Calculated properties

## isolated Ta adatom at the B-type step (triangular microfacet) on Hf(0001)
r2SCAN+rVV10 results
remark: the adatom is metastable, as it's lower once it enters or rearranges the surface; the slab's magnetism may be an artefact
energy at the step's foot relative to the terrace: -1.253 eV

## MgZnSe2 (space group P-4m2), interstitial Au, an ordered alloy, with the pure elements as reservoirs
DFT-HSE06 results
remark: a lower state may be missing; not checked against measurements
formation energy with Fermi level in mid gap: 1.71 eV
most stable charge with Fermi level in mid gap: 1 e
formation energy with Fermi level at valence band top (charge +1): 0.24 eV
formation energy with Fermi level at valence band top (charge -1): 5.22 eV

## amorphous In-Ga-Zn oxide (In:Ga:Zn = 1:4:1), Ga atom (bonded to 5 O at 1.86 to 2.03 Å), defect-free, quenched sample 4
LAK on r2SCAN geometries results
remark: such values missed their lab check; a learned potential made the glass
quadrupole coupling C_Q of ⁷¹Ga: -11.4 MHz

## hydroxylated rutile SnO2(110) with 4.7 terminal OH and 4.7 bridging OH per nm², reaction O-H* + SnCl2 → O-SnCl* + HCl (first ligand exchange), surface supercell of 1.29 nm²
rev-vdW-DF2//r2SCAN+rVV10 results
remark: r2SCAN+rVV10 missed its lab check on barriers; a lower path may exist; sensitive to the slab's thickness
transition-state energy (relative to the separated reactants): -0.28 eV
reverse barrier (from the adsorbed products): 0.16 eV

## hydroxylated alpha-Al2O3 (0001) surface with 15.3 bridging OH groups per square nanometre, reaction O-AlEt2* + O3 → O-AlEt(CH2CH2-OOOH)* (oxidant's insertion; following O-H* + AlEt3 → O-AlEt2* + C2H6; the grafted Al is bonded to one O and one OH of the surface), surface supercell of 1.37 nm²
r2SCAN+rVV10 results
remark: not checked against measurements
reaction energy (from the separated reactants to the product): -2.31 eV
reaction energy (from the separated reactants to the product, at the best site found): -2.80 eV

## amorphous oxide of Ga and Zn in the atomic ratio 1:5, Zn atom (bonded to 5 O; 3.24 Å from the defect) at interstitial H (charge -1; as a hydroxyl; nearest metals Zn at 2.4 Å, Zn at 2.6 Å, Zn at 2.7 Å, Zn at 2.7 Å and Zn at 2.7 Å)
HSE06 on r2SCAN geometries results
remark: such values missed their lab check; a learned potential made the glass; metals trap two of the electrons, and in HSE06 such forms are almost never as stable as charge +1; includes a lasting rearrangement of the glass
quadrupole coupling C_Q of ⁶⁷Zn: -22.5 MHz

## gas-phase reaction HfF4 + HBr → HfBrF3 + HF
PBE0-D3(BJ)//ωB97X-D3(BJ) results
remark: the same calculation in ωB97M-V missed its lab check on activation energies; the saddle lies below the separated products
activation enthalpy at 298 K (from separated reactants, singlet path): 6.6 kJ/mol

## β-Ga2O3 (space group C2/m), complex of Zn on the Ga site and H at an interstitial site, charge +1, spin 1/2, on the Ga site with 4 O at a mean 1.84 Å, about C1 symmetry, nucleus: O with 3 Ga at 1.86 to 2.01 Å, 2.43 Å from the atom with the most spin
DFT-HSE06 results
isotropic ¹⁷O hyperfine coupling a: -46.9 MHz
axial ¹⁷O hyperfine coupling b (A∥ = a + 2b): -34.4 MHz
quadrupole coupling eQVzz/h of ¹⁷O: 1.91 MHz
field-gradient asymmetry η: 0.14
net spin on the atom (in its Voronoi cell): 0.202 electrons
net s spin on the atom (in its PAW sphere): 0.007 electrons

## O_i near the Al2O3/Al0.25Ga0.75N(0001) interface, interface 1: Ga-polar Al0.25Ga0.75N (0001) vs. amorphous Al2O3, site 3.8 Å inside the Al2O3, bonded to 2 Al + 1 O when charged 0, to 3 Al when charged -2
TASK results
remark: one site in one model; the same calculation in HSE06 missed its lab check
transition level above valence band of Al0.25Ga0.75N (0/-2): 0.79 eV

## beta-Si3N4 (space group P63/m), complex of Ge on the Si site and Ge on the Si site, charge -1, spin 1/2, about C1 symmetry, nucleus: Si with 4 N at 1.70 to 1.75 Å, 3.15 Å from the atom with the most spin
r2SCAN on HSE06 geometries results
remark: this charge is never the stable one
net spin on the atom (in its Voronoi cell): 0.008 electrons

## 4H-SiC, complex of As on the Si site and a Si vacancy, hexagonal and quasi-cubic Si sites, net spin 3 μB at charge 0 and 2 μB at charge -1, metastable configuration at charge -1
r2SCAN + one-dimensional multiphonon theory with HSE06 coupling results
remark: the same atoms are lower as another defect; the spin is unsure; from an extrapolated curve; other routes probably dominate; such values missed their lab check badly, and real capture can be far faster
direct multiphonon capture cross-section at 300 K (electron capture at charge 0): 2.6e-20 cm²

## aqueous-phase Hf–O bond scission in the cluster model Hf(OH)3–OY(OH)2(H2O) of doped or mixed HfO2 by a HF + H3O⁺ etchant, via initial addition of the incoming ligand to the metal, 1 M etchant as a preformed complex, 3 added explicit waters
r2SCAN-D4/SMD//B3LYP-D4 results
remark: this method missed its lab check; in ωB97M-V/SMD it lies below a neighboring minimum, so is no barrier from that side; includes the metal's uptake of water; the metal may hold too few waters; forms with a further bridge, which can be much lower, were left out
Gibbs energy of the second transition state relative to the separated reactants (H transfer, 25 °C): -185.2 kJ/mol
Gibbs energy of the third transition state relative to the separated reactants (Hf-O breaks, 25 °C): -183.1 kJ/mol